HSE06 predicts that Li5CuO3 (Immm) has a computed band gap of 4.04 eV. r2SCANh gives CaHo2S4 (Pnma) (remark: 4f levels left out) a computed band gap of 2.47 eV. HSE06 gives CuHgSeBr (Pmma) a computed band gap of 1.81 eV. r²SCAN predicts that antiperovskite Sr3PbO has a computed band gap of 0.06 eV. HSE06 gives palladium chloride (P4_2/nmc) a computed band gap of 0.97 eV. HSE06 gives TiSbI3Cl4 (P63mc) a computed band gap of 2.37 eV. Measurements on SnBr2 (Pnma) find a band gap of 3.4 eV. HSE06 gives tin(II) bromide (I4_1/amd) a computed band gap of 1.72 eV. HSE06 gives Au2InAlSe4 (I222) a computed band gap of 2.06 eV. r2SCAN+rVV10 predicts that CdI2-type zinc hydroxide has a computed band gap of 3.13 eV. HSE06+D3 predicts that Pt2GeS6 (P-31m) has a computed band gap of 1.41 eV. DD-r2SCANH with spin-orbit coupling predicts that thallium dilead pentabromide (I4/mcm) has a computed band gap of 3.67 eV. PBE predicts that Sr2Pt (Pa-3) has a computed band gap of 0.00 eV. r2SCAN0 gives K2LiLuF6 (Fm-3m) a computed band gap of 10.27 eV. HSE06 predicts that Ba2HoTaO6 (I4/m) (remark: 4f levels left out) has a computed band gap of 5.20 eV. HSE06 predicts that MgGaSe2Br (I-42d) has a computed band gap of 2.73 eV. r²SCAN predicts that Ni13In9 (C2/m) has a computed band gap of 0.00 eV. HSE06 gives Y2ScO3Cl3 (Cmme) a computed band gap of 5.68 eV. GW (G0W0 from r2SCAN) gives BeAlAsTe (Pca21) (start: r²SCAN) a computed band gap of 3.01 eV. HSE06 predicts that Ca2GeO4 (Cmce) has a computed band gap of 5.20 eV. PBE gives MgCoAl2 (Cmcm) a computed band gap of 0.00 eV. r²SCAN gives sodium orthoniobate (P2/c) a computed band gap of 4.44 eV. HSE06 predicts that K2AgBi (P6_3/mmc) has a computed band gap of 0.00 eV. r2SCAN+U predicts that Rb2Fe4O7 (C2/m) has a computed band gap of 2.50 eV. GW (G0W0 from r2SCAN) predicts that RbLi2SbS4 (I-42m) (start: r²SCAN) has a computed band gap of 4.23 eV.